Computed values

reaction Al(CH3)3Cl* + TiCpCl2* → Ti(CH3)CpCl2* + Al(CH3)2Cl* on Al-terminated Al3Ti(110) by RPBE//rev-vdW-DF2 (remark: only an estimate, as no saddle converged) → reaction barrier referenced to the separately adsorbed reactants 1.13 eV
conversion of adsorbed CH$_3$NC(CH$_3$)NC and adsorbed oxygen into adsorbed CH$_2$NC(CH$_3$)NC and adsorbed OH on Ru(10$\bar{1}$5) by optB88-vdW//rev-vdW-DF2 (remark: the same calculation in rev-vdW-DF2 missed its lab check) → reaction barrier referenced to the separately adsorbed reactants 1.57 eV
Al(C2H5)3* + RuCl4* → Al(C2H5)3Cl* + RuCl3* step on the (100) surface of RuAl with Al termination by rev-vdW-DF2 (remark: this method missed its lab check; close to its periodic image, so may depend on the cell's size; only an estimate, as no saddle converged) → reaction barrier referenced to the separately adsorbed reactants 0.36 eV
conversion of adsorbed CH$_2$CC(O)CCHCHC and adsorbed oxygen into adsorbed CHCC(O)CCHCHC and adsorbed OH on Ir(111) by r2SCAN+rVV10//rev-vdW-DF2 (remark: the same calculation in rev-vdW-DF2 missed its lab check; close to its periodic image, so may depend on the cell's size; a much lower path may exist) → reaction barrier referenced to the separately adsorbed reactants 1.46 eV
conversion of H$_2$O* + O* to 2 OH* on the Si-terminated TaSi$_2$(10$\bar{1}$2) slab by RPBE//rev-vdW-DF2 (remark: the surface itself rearranges) → reaction barrier referenced to the separately adsorbed reactants 0.22 eV
reaction NH* + O* → OH* + N* on Sc/Si-terminated ScSi(010) (axes c < a < b) by rev-vdW-DF2 (remark: this method missed its lab check; the program warned about an electronic state; a lower minimum lies just before the saddle; the top lies below the separated reactants or products) → reaction barrier referenced to the separately adsorbed reactants 0.17 eV
reaction TiF4* + SiCl3* → TiF3* + SiCl3F* on Si-terminated C49-TiSi2(021) (axes a < c < b) by rev-vdW-DF2 (remark: this method missed its lab check; the saddle is only one stage's, and another may be higher; DFT didn't follow the whole path) → reaction barrier referenced to the separately adsorbed reactants 0.68 eV
reaction SiCl* + H* → HCl* + Si* on Rh(111) by r2SCAN+rVV10//rev-vdW-DF2 (remark: the same calculation in rev-vdW-DF2 missed its lab check; only an estimate, as no saddle converged; the slab's lower magnetic state isn't used) → reaction barrier referenced to the separately adsorbed reactants 1.82 eV
reaction W(N(CH3)2)* + H* → W* + HN(CH3)2* on W(110) by r2SCAN+rVV10//rev-vdW-DF2 (remark: the same calculation in rev-vdW-DF2 missed its lab check; the saddle is only one stage's, and another may be higher; DFT didn't follow the whole path) → reaction barrier referenced to the separately adsorbed reactants 1.30 eV
elementary step MoF$_5$(ads) + H(ads) → MoF$_4$(ads) + HF(ads) on tetragonal MoSi$_2$(112) with Si termination by RPBE//rev-vdW-DF2 (remark: only an estimate, as no saddle converged; further bonds break past the saddle) → reaction barrier referenced to the separately adsorbed reactants 1.84 eV
reaction Al(CH3)2* + CuI* → Al(CH3)2I* + Cu* on Cu(111) by rev-vdW-DF2 (remark: this method missed its lab check; the saddle is only one stage's, and another may be higher; DFT didn't follow the whole path) → reaction barrier referenced to the separately adsorbed reactants 0.02 eV
reaction MoCp(CO)2(NO)* + O* → Mo(cyclo[CCHCHCHCH])(CO)2(NO)* + OH* on Mo(111) by RPBE//rev-vdW-DF2 (remark: further bonds break past the saddle) → reaction barrier referenced to the separately adsorbed reactants 1.00 eV
the reaction Ni(tmeda)Cl2* + Al* → Ni(tmeda)Cl* + AlCl* on Al/Ni-terminated NiAl(110), tmeda: tetramethylethylenediamine by r2SCAN+rVV10//rev-vdW-DF2 (remark: the same calculation in rev-vdW-DF2 missed its lab check) → reaction barrier referenced to the separately adsorbed reactants 0.27 eV
the reaction TaBr5* + AlCl2* → TaBr4* + AlBrCl2* on Al-terminated Al3Ta(110) by r2SCAN+rVV10//rev-vdW-DF2 (remark: the same calculation in rev-vdW-DF2 missed its lab check; further bonds break past the saddle) → reaction barrier referenced to the separately adsorbed reactants 0.12 eV
reaction ScCl3* + Al* → ScCl2* + AlCl* on Al/Sc-terminated Al3Sc(111) precovered with 16.4 Al per nm², 1.16 nm² of surface per periodic cell by optB88-vdW//rev-vdW-DF2 (remark: the same calculation in rev-vdW-DF2 missed its lab check on clean surfaces' barriers; the surface itself rearranges; the layer rearranges into a lower form than its reference; an adsorbed state may be short-lived) → reaction barrier referenced to the separately adsorbed reactants 0.70 eV
the reaction Al(CH3CH(CH2)CH3)3* + TiCpCl3* → Al(CH3CH(CH2)CH3)3Cl* + TiCpCl2* on Al-terminated γ-TiAl(110) by r2SCAN+rVV10//rev-vdW-DF2 (remark: the same calculation in rev-vdW-DF2 missed its lab check; the energy of spin polarization is rev-vdW-DF2's; the program warned about an electronic state; a lower minimum lies just before the saddle; only an estimate, as no saddle converged; the slab's lower magnetic state isn't used) → reaction barrier referenced to the separately adsorbed reactants 0.49 eV
Ti(NH$_2$)I$_3$ + H → Ti(NH$_2$)I$_2$ + HI reaction with all species adsorbed on N/Ti-terminated TiN(100) by rev-vdW-DF2 (remark: this method missed its lab check; only an estimate, as no saddle converged; the top lies below the separated reactants or products) → reaction barrier referenced to the separately adsorbed reactants 1.85 eV
RhCl(PF3)2* + AlCl2* → Rh(PF3)2* + AlCl3* step on the (110) surface of RhAl with mixed Al/Rh termination by r2SCAN+rVV10//rev-vdW-DF2 (remark: the same calculation in rev-vdW-DF2 missed its lab check; a lower minimum lies just before the saddle; the top lies below the separated reactants or products) → reaction barrier referenced to the separately adsorbed reactants -0.13 eV
conversion of adsorbed CH$_2$CC and adsorbed oxygen into adsorbed CHCC and adsorbed OH on Ni(111) by r2SCAN+rVV10//rev-vdW-DF2 (remark: the same calculation in rev-vdW-DF2 missed its lab check) → reaction barrier referenced to the separately adsorbed reactants 1.28 eV
Hf(NH)Cl$_4$ + H → Hf(NH)Cl$_3$ + HCl reaction with all species adsorbed on Hf/N-terminated HfN(100) by RPBE//rev-vdW-DF2 (remark: the program warned about an electronic state; only an estimate, as no saddle converged; a reactant or product has no intact minimum) → reaction barrier referenced to the separately adsorbed reactants 2.72 eV
the reaction Ir(CH2CHCH2)(CO)3* + H* → Ir(CO)3* + CH3CHCH2* on Si-terminated IrSi(011) (axes b < a < c) by r2SCAN+rVV10//rev-vdW-DF2 (remark: the same calculation in rev-vdW-DF2 missed its lab check; a much lower path may exist; DFT didn't follow the whole path) → reaction barrier referenced to the separately adsorbed reactants 1.98 eV